Simulation summary

Crystal	System	Theory	Remark	Activation barrier (from the adsorbed state) [eV]	Transition-state energy (relative to the separated reactants) [eV]	Reverse barrier [eV]
α-cristobalite SiO2(101) with 4.9 NH2 per nm²	etch step (*O)2SiF2 + HF(g) → (*O)SiF3 + *OH (HF breaking the Si-O back bond; once the site has reacted with 1 HF), 1.63 nm² cell	r2SCAN+rVV10	this method missed its lab check on barriers; the surface is metastable, as it has a lower form	1.35	0.69	0.91